Simulation summary

## monoclinic Rb2TeSe2 (space group #9), neutral Rb vacancy (7-fold site), 30 atoms per supercell
DD-PBE0 results
theoretical widest gap near the Fermi level: 1.051 eV
largest spin moment on one atom: 0.206 μB

## orthorhombic Fe2NiTe2 (space group #72), two-dimensional (2D) nanosheet, 2L
BEEF-vdW results
theoretical band gap: 0.0 eV

## monoclinic Ba3Sr5Bi8O20 (space group #6)
PBEsol results
formation energy: -2.0 eV per atom

## TaRh (space group Pmma), (100) surface, 6.8 Å film
PBEsol+SOC results
density of states within about 0.2 eV of the Fermi level: 1.232 states/eV per atom

## LuH2Br, neutral Br vacancy in a sheet, 32 atoms per supercell
r²SCAN results
height between the outermost atoms: 6.943 Å
mean outward shift of the defect site's first shell of neighbours: -0.028 Å
largest shift of a host atom: 0.089 Å

## monoclinic In2Ga2TeSe2S (space group #6)
r2SCANh results
remark: doubtful: it includes the strain energy of another functional's geometry
energy of mixing from In4TeSe2S and Ga4TeSe2S in the Pm structure: 24.16 meV/atom

## Cs2PbCl2Br2 (space group I4/mmm), (100) surface, 11.2 Å film
LDA results
remark: doubtful: it includes the strain energy of another functional's geometry
surface energy: 0.2 J/m²

## hexagonal CoPtNi6 (space group #187), neutral Co on the Ni site (site 1 of 2), 24 atoms per supercell
r²SCAN results
mean outward shift of the defect site's first shell of neighbours: -0.004 Å
largest shift of a host atom: 0.027 Å